Calculated properties

rock-salt MgO, N–B complex (N_O–B_Mg), charge -1, spin 1/2, about Cs symmetry, nucleus: O with 6 Mg at 2.02 to 2.12 Å, 4.02 Å from the atom with the most spin by DFT-HSE06 (remark: this charge is never the stable one) => local p-channel spin population (PAW-sphere projection) 0.002 electrons
interstitial H near the SiO2 interfaces with the +c and −c polar faces of 4H-SiC (interface model 3), 2.4 Å into the amorphous SiO2 from interface 2, the C face, (000-1), of 4H-SiC against SiO2, bonded to 1 O at charge +1, bonded to 1 O at charge -1 by DFT-HSE06 (remark: one site in one model; includes a wider rearrangement of the stack; its rebonding leaves an atom further out short of a bond; involves a charge that breaks a bond of the interface's own; the H stays a proton, with its electrons on the stack's own atoms; its depth differs with its charge; this method missed its lab check) => (+1/0) charge transition level above the VBM of 4H-SiC 1.05 eV, E_C − E(+1/0) for 4H-SiC 2.09 eV, ε(+1/0) − E_VBM, a-SiO2 3.62 eV, trap depth below the conduction band of amorphous SiO2, +1/0 transition 3.86 eV
unsupported 8-cation-layer (011) slab cleaved from ferroelectric o-Hf0.5Zr0.5O2 (Pca21), polar axis c, Hf and Zr in alternate planes, with 3 NH3 taken up on each face per 37 Å² cell by LDA on r²SCAN+rVV10 geometries (remark: not checked against measurements; includes the effect of the field from its faces' net charge; the bare film is only metastable; it may have no barrier to the lower form; only metastable) => binding energy per adsorbed NH3 relative to the pristine film (negative for favorable binding) -1.329 eV
bilayer of GaSe-type GaInSe2 (Se-Ga-In-Se from the bottom) on GaSe-type GaInSe2 (Se-In-Ga-Se from the bottom) sliding from AbbA BccB to AbbA CaaC stacking, sites lettered from the bottom, anions in capitals by DFT (LDA) (remark: not checked against measurements) => 2D elastic stiffness c11 (single layer) 66.6 N/m, 2D elastic stiffness c12 (single layer) 17.5 N/m
Co on Co(0001) by thermal ALD, cobaltocene pulse, then O2 pulse, then CH3OH pulse, doses: 10 Pa for 2 s then 100 Pa for 10 s then 100 Pa for 10 s, with 5 s purges by a mean-field microkinetic model on optB88-vdW//rev-vdW-DF2 (worse than guessing on published processes) (remark: this model missed its lab check; the model has no sink for the precursor's carbon, so any that stays limits growth; saturation is unsure, as dense layers rebuild the surface; self-limited growth) => net areal density of Co atoms added per cycle at 300 °C 1.5 atoms/nm², net areal density of Co atoms added per cycle at 400 °C 0.93 atoms/nm²
cubic GaAs, Ni in an interstitial position (Ni_i), in its lowest form at each charge by DFT-HSE06 => lowest principal elastic dipole moment at charge 0 (positive sign: defect expands the lattice) 2.2 eV, intermediate eigenvalue of the elastic dipole tensor in charge state 0 (positive for lattice expansion) 2.2 eV, largest principal value of the elastic dipole tensor in charge state 0 (positive for lattice expansion) 4.6 eV
[CeF5(OH)]²⁻(aq), octahedral, singlet by ωB97M-V/SMD//B3LYP-D4 with no outer waters => WBI_min(Ce–F) 0.73, max. WBI(Ce–F) 0.75, Wiberg bond order of the Ce–hydroxide bond 0.90
Al(CH3)2Cl* on Al-terminated RuAl(100) precovered by CO* at 11.2 nm⁻², 1.07 nm² cell by RPBE//rev-vdW-DF2 (remark: the same calculation in rev-vdW-DF2 missed its lab check on clean surfaces) => binding energy to the surface (negative if bound) 0.13 eV